Within ωB97X-V, the gas-phase oxidative addition RuCl4 + HI → RuHCl4I (remark: spin-contaminated; a species has a lower, rearranged form) is found to have a distance in the product between the formerly bonded I and H atoms of 2.64 angstrom, a product Mayer bond order for the broken iodine–hydrogen bond of 0.04, an interatomic distance R(Ru-I) of the newly created bond in the product of 2.78 angstrom, a Ru–I Mayer bond order in the product (new bond) of 0.72, an interatomic distance R(Ru-H) of the newly created bond in the product of 1.55 angstrom and a Ru–H Mayer bond order in the product (new bond) of 0.83.

TS(Mo(CH2CHCHCH2)2 + HI → MoH(CH2CHCHCH2)2I, gas-phase oxidative addition) (on the triplet surface) was studied in ωB97X-D3(BJ), where its length of the breaking I–H bond equals 1.62 angstrom, its Mayer bond order of the scissile iodine–hydrogen bond equals 0.90, its r(Mo–I) for the bond being formed equals 2.93 angstrom, its Mayer bond order of the forming Mo-I bond equals 0.45, its r(Mo–H) for the bond being formed equals 2.74 angstrom and its Mayer bond order of the forming Mo-H bond equals 0.05.